Calculated properties

DFT-r2SCAN run on amorphous GaZnO_x (Ga/Zn = 1/5), Ga atom (bonded to 4 O; 2.63 Å from the defect) at an O vacancy (charge 0; the missing O was bonded to 1 Ga and 3 Zn; nearest metals Zn at 1.5 Å, Zn at 1.6 Å, Zn at 1.6 Å, Ga at 2.6 Å and Zn at 3.2 Å) (remark: such values missed their lab check; a learned potential made the glass) finished: quadrupole coupling C_Q of ⁷¹Ga = -18.3 MHz, field-gradient asymmetry η = 0.74